One impact of a neutral 25 eV N atom on clean m-HfO2(-111) (incidence along the surface normal, lateral distance 0.80 Å to the O atom 1.2 Å below the top and 1.59 Å to the Hf atom 1.2 Å below the top, slab temperature 0 K) was studied in r2SCAN molecular dynamics (remark: the total energy wasn't well conserved; one trajectory, not a mean), where its highest recoil energy among the slab's oxygen atoms equals 7.41 eV and its highest recoil energy among the slab's hafnium atoms equals 1.48 eV.